r2SCANh predicts that cubic LiH [No. 225] has a highest Γ phonon frequency (with NAC) of 1136 cm-1 and a LO(Γ) frequency of 1136 cm-1. Measurements on it find a zone-centre LO phonon of 140 meV, or 1130 cm⁻¹.
HSEsol predicts that rock salt AgF [No. 225] has a highest Γ phonon frequency (with NAC) of 305 cm-1 and a LO(Γ) frequency of 305 cm-1. When AgF (Fm-3m) is measured, the zone-centre LO phonon is 9.6 THz (NaCl structure).
HSEsol predicts that Rb2ZrF6 [P-3m1] has a highest Γ phonon frequency (with NAC) of 594 cm-1.
PBE+U gives m-LaVO4 a highest Γ phonon frequency (with NAC) of 904 cm-1.
r2SCAN+D3 predicts that corundum-type Mg4Ta2O9 has a highest Γ phonon frequency (with NAC) of 825 cm-1.
r2SCAN predicts that 3C-SiC [F-43m] has a highest Γ phonon frequency (with NAC) of 976 cm-1 and a LO(Γ) frequency of 976 cm-1. Experiment gives it a zone-centre LO phonon of 972.9 cm⁻¹ (3C, strain-free, Raman scattering).
HSE06 predicts that B1 SrS has a highest Γ phonon frequency (with NAC) of 288 cm-1 and a LO(Γ) frequency of 288 cm-1. Measurements on it find a zone-centre LO phonon of 282 cm⁻¹.
revTPSS predicts that orthorhombic PdSe2 (remark: the same as without the splitting, since it is a metal in revTPSS) has a highest Γ phonon frequency (with NAC) of 256 cm-1.